Simulation summary

PET-MAD (a learned potential) gives a Σ7(123) grain boundary in Cu with S in hole 1 and S in hole 2 an average segregation energy per defect of -0.947 eV and a grain-boundary free volume of 1.43 Å.

r²SCAN predicts that O/Re(1 ML)/Ru/Pd(111) (ε = -4.9%) has an adsorption energy E$_{ads}$ of O at 1/4 monolayer of -3.30 eV, an adsorption energy of oxygen on increasing the coverage from 1/4 to 1/2 ML of -3.32 eV, a differential adsorption energy of oxygen on going from 1/2 to 1 monolayer of -3.03 eV and a ν(O–surface) at 1/4 ML coverage of 570 cm-1.

HSE06 gives Pd hopping along Si³⁺-Si³⁺-O at a Si(001)/SiO2 interface, model B (entry 1: Si-Si 2.26 Å, Si-O-Si 123°) a ΔE of the hop of 1.64 eV and a migration energy of 1.68 eV.

r2SCAN gives a Σ11(113) grain boundary in Co with substitutional P at the loose site an average segregation energy per defect of -0.236 eV, an E$_{GB}$ of 0.187 J/m2, a grain-boundary free volume of 0.997 Å and a specific resistance of 0.9757 fΩ m².